Computed values

Crystal; Symmetry; Case; Functional; Remark; Result
reaction AlCpI2* → AlCpI* + I* on Al-terminated NiAl(100); -; -; r2SCAN+rVV10//rev-vdW-DF2; the same calculation in rev-vdW-DF2 missed its lab check; E_a,app (from the gas-phase reactant) -3.36 eV
AlN(0001), with three F for every four top Al atoms; -; "Cl atom (bonded to Al, and to Al of the surface; Cl-Al 2.39 Å, Cl-surface Al 2.24 Å) of intact adsorbed AlCl3, coverage 1.00 per nm²"; PBEsol ΔSCF on r2SCAN+rVV10 geometries; "its lab check passed, but had no case like this; the slab has an unscreened polarization field; partly dissociated, with a bond stretched by over 18%; the slab's own field lowers the top's lines by roughly 0.55 eV against the substrate's; at best metastable, as a reacted form is lower; a bond of the surface opens"; Cl 2p3/2 binding energy (referenced to the vacuum level of the adsorbate-free surface, calibrated to one measured line) 205.67 eV
reaction Rh(C2H4)2(acac)* → Rh(C2H4)(acac)* + C2H4* on Rh(111) precovered with 10.2 Si per nm²; -; 1.57 nm² cell, acac: acetylacetonate; rev-vdW-DF2; "this method missed its lab check on clean surfaces' barriers; no saddle was found on the path; further bonds break past the saddle"; E_max of the proposed path vs. gas-phase reactant -3.05 eV
beta-gallium sesquioxide; -; gallium vacancy neighboring a substitutional sulfur impurity at the oxygen site (VGa–SO), with the Ga site 4-coordinated by O (⟨d⟩ = 1.84 Å) and the O site 3-coordinated by Ga (⟨d⟩ = 1.87 Å), net spin moment 1 μ_B at q = +2, 0 μ_B at q = +1, q = +1 metastable; DD-r2SCAN; "it has rearranged away from the named sites; one charge is never the lowest (negative U); the same atoms are lower as another defect"; "double donor level (2+/+) above E_v 3.85 eV; double donor level (2+/+) below E_c 1.69 eV"
otherwise unpassivated InAs(110) surface; -; reaction Cl* + H* → HCl(g) (recombinative desorption) at two bonded surface atoms (In-Cl and As-H), lateral cell area of 1.57 nm²; rev-vdW-DF2//r2SCAN+rVV10; r2SCAN+rVV10 missed its lab check on barriers; "forward reaction barrier, E_a,fwd 1.15 eV; energy barrier of the reverse surface reaction, from adsorbed products 0.36 eV"
wurtzite-structure AlN containing 8.33 at.% indium and 8.33 at.% gadolinium relative to total cations; -; fully relaxed, single Al40In4Gd4N48 SQS; DFT-LDA; not checked against measurements; "lattice constant a 3.180 Å; lattice constant c 5.070 Å"
gaseous Nb(NMe2)5; -; name: pentakis(dimethylamido)niobium; binary-encounter-Bethe (BEB) theory on G0W0 levels//ωB97X-D3(BJ); not checked against measurements; "total electron-impact ionization cross section at the peak 51.7 Å²; position of the maximum in the electron ionisation cross-section 72 eV"
ordered Hf0.5Zr0.5O2; Pc, #7; substitutional tantalum impurity at the hafnium site neighboring a substitutional magnesium impurity at the hafnium site (TaHf–MgHf), polar orthorhombic phase, Hf and Zr in alternate (001) planes, charge 0, spin 1/2, about C1 symmetry, nucleus: O with 1 Mg at 2.10 Å, 1 Hf at 2.27 Å and 1 Zr at 2.28 Å, with the most spin; PBEsol on HSE06 geometries; -; "¹⁷O Fermi contact term -26.7 MHz; electron–nuclear dipolar coupling constant T for ¹⁷O (A∥ = A_iso + 2T) -94.8 MHz; e²qQ/h for ¹⁷O -10.2 MHz; atomic spin population (Voronoi partitioning) 0.648 electrons"
sapphire (aluminum(III) oxide); -; aluminum vacancy neighboring a substitutional hafnium impurity at the aluminum site (VAl–HfAl), charge 0, spin 1, about C1 symmetry, nucleus: Al with 6 O at 1.83 to 1.96 Å, 1.88 Å from the atom with the most spin; DD-PBE0 on HSE06 geometries; -; "aluminum-27 nuclear quadrupole coupling eQV_zz/h -1.89 MHz; atomic spin population (Voronoi partitioning) -0.004 electrons"
zinc-blende boron monophosphide; F-43m, #216; substitutional lanthanum impurity at the boron site (LaB), q = +1, S = 1/2, La displaced from the lattice site; PBEsol (partly with r2SCAN force constants) + T-matrix; "not checked against measurements; leaves out scattering by the defect's spin or reorientation; rough, as its electronic state depends on the k-points; sensitive to a small gap between the defect's levels"; lowest resonant phonon-scattering frequency, sharp or broad, from the scattering phase shifts 1.7 THz
fluorinated (-111) facet of m-HfO2 carrying 18.3 F per nm²; -; one impact of a neutral 50 eV Kr atom, polar angle 0°, aim 0.1 Å from highest Hf, trajectory clearing F at 1.8 Å above the top by 0.54 Å and Hf at the top by 0.10 Å, T_slab = 0 K, depth origin at the host's highest atom, positive downward; r2SCAN molecular dynamics; one trajectory, not a mean; "depth of the impinging particle after 43.8 fs of simulation time -1.55 Å; depth of the impinging particle after 55 fs of simulation time -1.46 Å; depth of the impinging particle after 102.1 fs of simulation time -2.40 Å; depth of the impinging particle after 125.1 fs of simulation time -2.97 Å; depth of the impinging particle after 144.7 fs of simulation time -3.49 Å; depth of the impinging particle after 186 fs of simulation time -4.63 Å"
short-circuited TiN(111)/Hf0.5Zr0.5O2(001)/TiN(111) capacitor with a polar Pca2_1 film and N-terminated electrodes; -; 8 cation planes thick, ordered alloy, rock-salt TiN strained to fit the film, abrupt single-domain model, polarization counted from cubic fluorite, with 1 O added for each outermost cation at its top interface, at the bottom electrode; PBEsol on r2SCAN+rVV10 geometries; "the same calculation in r2SCAN+rVV10 missed its lab check; an electrode reconstructed; sensitive to spin; includes any change in the interface's bonding"; n-type SBH difference between polarization states (away from minus toward the electrode) -2.07 eV
a W vacancy near the interface of amorphous HfO2 on monolayer WS2; -; 3.1 Å into the monolayer WS2 from interface 2, at a site bonded to 6 S; HSE06+D3(BJ); "one site in one model; the carrier is trapped on other atoms nearby; not converged with the cell's size; this method missed its lab check"; "effective U for charge state +1 0.06 eV; effective U for charge state 0 -0.01 eV; effective U for charge state -3 0.58 eV"
monoclinic zirconium(IV) oxide; -; substitutional yttrium impurity at the zirconium site neighboring a substitutional nitrogen impurity at the oxygen site (YZr–NO), lowest formation energy configuration for each q; HSE; "the supercell may bias an open shell's anisotropy; not checked against measurements"; "biaxial strain coefficient of the formation energy ((001) plane, tensile strain positive) in charge state +3, Fermi energy at the valence-band maximum -45 meV/%; strain sensitivity of the charged-state formation energy at the VBM, q = +3, uniaxial tensile stress along [100], signed per unit tensile strain -29 meV/%"
monolayer AgBiP2Se6 in the CuInP2S6 structure; -; uniform polarization reversal at fixed lattice, starting with the dipole pointing up, s is the path length over all atoms; r2SCAN+rVV10; not checked against measurements; "E(s) − E(0) at s = 0.06 Å 0.1 meV per 10-atom cell; E(s) − E(0) at s = 0.16 Å 0.5 meV per 10-atom cell; E(s) − E(0) at s = 0.25 Å 0.8 meV per 10-atom cell; E(s) − E(0) at s = 0.33 Å 1.1 meV per 10-atom cell; E(s) − E(0) at s = 0.41 Å 1.1 meV per 10-atom cell"
O3 adsorbate on an InP(100)-(2×2) slab ending in P dimers that each hold one H atom; -; coverage 0.72 per nm², reacted: split into O (on In and P) and 2 × O (on P), 2 O-O bonds opened; HSE06-D3//r2SCAN+rVV10; "not checked against measurements; other products may be lower"; reaction energy for chemisorption from the gas, with reaction at the surface (negative = exothermic) -9.87 eV
reaction MoCl4* → MoCl3* + Cl* on Si-terminated Mo3Si(110) precovered with 7.4 Cl per nm²; -; lateral cell area: 1.35 nm²; r2SCAN+rVV10//rev-vdW-DF2; "the same calculation in rev-vdW-DF2 missed its lab check on clean surfaces' barriers; the layer rearranges into a higher form than its reference, and a lower one may exist"; "activation barrier relative to the adsorbed reactant 0.27 eV; ΔΔE_TS (covered − clean, each vs. gas phase) 2.78 eV"
hafnium(IV) carbide; Fm-3m, #225; vacancy-mediated tin diffusion, substitutional on the Hf site, paired with V_Hf; RPBE on r2SCAN geometries; "the same calculation in r2SCAN missed its lab check; a lower resting form isn't counted; a lower path may be missing"; diffusion activation energy at constant vacancy concentration 3.94 eV
amorphous phase of GeSe2; -; reaction Ge-Se + H2S → Ge-SH + H-Se of one molecule with one Ge-Se bond, molecule alongside, prior to cleavage of one 2.4 Å bond chosen for its low-lying saddle point, between the attacked Ge (bonded to 4 Se) and the leaving Se (bonded to 2 Ge, angle at Se 81°); r2SCAN+rVV10; a learned potential made the glass; "Ge–Se distance (attacked atom to leaving atom) 2.40 Å; Ge(attacked)–S(molecule) distance 3.92 Å; S(molecule)–H(transferred) distance 1.35 Å; distance between the leaving Se and the transferred H 4.12 Å"
amorphous ZrO2 sandwiched between TiN(001) electrodes with 5.2 additional O atoms/nm²; -; "O atom (bonded to 3 Zr at 2.07 to 2.23 Å; 0.6 Å from the defect's centre; 4.5 Å into the amorphous ZrO2 from the electrode's outer plane) at an O vacancy (3.9 Å into the amorphous ZrO2 from the electrode's outer plane) in a stack"; PBEsol ΔSCF on r2SCAN geometries; "atoms' shifts narrowly missed their lab check; one small model of the interface; includes a wider rearrangement of the stack; atoms move off their sites; the defect has rebonded away from its first site; the oxide's binding energies are probably too high"; O 1s BE (vs. E_F, calibrated to one measured line) 530.43 eV
the reaction Hf(CpH)(NH2)CpCl* → Hf(CpH)(NH2)(Cp)* + Cl* on Hf/N-terminated HfN(100); -; -; rev-vdW-DF2; this method puts whole depositions too far uphill; reaction energy for separately adsorbed reactants and products 0.05 eV
(100) surface of β-ZrF4 with one ZrF4 unit added; -; ligand transfer F* + SiCl3(CH3) → Cl* + SiFCl2(CH3), which hands Cl to the added Zr atom (originally bonded to 6 F), A = 1.54 nm² per surface cell; transition-state theory on rev-vdW-DF2//r2SCAN+rVV10; r2SCAN+rVV10 missed its lab check on barriers; "common logarithm of the reaction frequency per free site in s⁻¹ at 150 °C, gas supplied at 1 Torr -3.8; common logarithm of the reaction frequency per free site in s⁻¹ at 250 °C, gas supplied at 1 Torr -3.1; common logarithm of the reaction frequency per free site in s⁻¹ at 350 °C, gas supplied at 1 Torr -2.6; log10 of the rate constant (s⁻¹) from the adsorbed state at 150 °C 4.4; log10 of the rate constant (s⁻¹) from the adsorbed state at 250 °C 5.8; log10 of the rate constant (s⁻¹) from the adsorbed state at 350 °C 6.8"
amorphous indium gallium oxide with an atomic In:Ga ratio of 2:1; -; "O atom (neighbours Ga at 1.88 Å (which has 4 O), In at 2.13 Å (5 O), In at 2.23 Å (5 O), In at 2.53 Å (6 O); 1.82 Å from the defect) at an O vacancy (charge +2; the missing O was bonded to 1 In and 2 Ga; nearest metals Ga at 2.1 Å, Ga at 2.2 Å, In at 2.3 Å, Ga at 3.2 Å and In at 3.5 Å)"; HSE06 ΔSCF on r2SCAN geometries; "not checked against measurements; a learned potential made the glass; without the cell's charged background, about 0.2 eV higher per unit of positive charge"; oxygen 1s core-level binding energy minus its mean value in the film without defects 0.42 eV
H interstitial close to the Ge(001)/Al2O3 interface; -; 1.8 Å into the amorphous Al2O3 from interface 1, the upper (001) face of Ge against Al2O3, bonded to 1 O at charge +1, bonded to 1 O at charge -1, Fermi level at the VBM of Ge, against H2 molecules; r²SCAN; "one site in one model; the H stays a proton, with its electrons on the stack's own atoms; not checked against measurements"; ΔH_f (q = -1) 0.03 eV